Computed values

[DFT-r2SCAN] Cu-decorated Σ3(112)/[1-10] STGB in fcc-Ir, Ir-site substitution, solute areal density 2.76 nm⁻²: shortest Cu-Ir distance = 2.66 Å, Bader charge of the Cu solute = 0.40 e, expansion normal to the boundary, relative to the clean one = -0.04 Å